PBEsol predicts that TaNb3Fe4Co4Ga4 [P-43m] has a magnetic moment per atom of 0.25 μB/atom.
optPBE-vdW gives the (001) surface of Pt2Pd2Ni5 [C2/m] (11.0 Å film) a magnetic moment per atom of 0.56 μB/atom.
r2SCAN gives the (10-11) surface of YFe6Si6 [P6/mmm] (7.4 Å film) a magnetic moment per atom of 1.04 μB/atom.
LDA gives CoPt2Ni [Pmm2] a magnetic moment per atom of 0.80 μB/atom.
HSEsol gives the EuPd3 (111) surface [Pm-3m] (film thickness 7.1 Å) a magnetic moment per atom of 1.71 μB/atom.
r2SCAN+rVV10 predicts that the La3Fe2B2N3 (100) surface [I4/mmm] (film thickness 5.5 Å) has a magnetic moment per atom of 0.43 μB/atom.
PBEsol predicts that the (110) surface of Co4PtNi4 [I4/mmm] (10.6 Å film) has a magnetic moment per atom of 1.12 μB/atom.
LDA predicts that the WRhNi6 (100) surface [I4/mmm] (film thickness 7.3 Å) has a magnetic moment per atom of 0.00 μB/atom.